Computed values

We ran PBE0-D3(BJ)//ωB97X-D3(BJ) on the gas-phase ion-pair formation e⁻ + GaMe2(SiMe3) → GaMe(SiMe3)⁺ + CH3⁻ + e⁻ (remark: not checked against measurements) and found that its thermochemical threshold energy at 0 K is 8.53 eV.
When the gas-phase dissociative ionization e⁻ + InMe(NMe3) → In(NMe3) + CH3⁺ + 2 e⁻ is calculated with CCSD(T)//ωB97X-D3(BJ) (remark: not checked against measurements), the thermochemical threshold energy at 0 K is 12.12 eV.